Within PBEsol + non-self-consistent spin-orbit coupling on rescaled r2SCAN geometries, a free-standing 1.84 nm thick (100) film of NbP (I41md) (11 atomic layers) (remark: functionals differ widely on its moments) is found to have a density of states at the Fermi level of 0.224 states/(eV atom).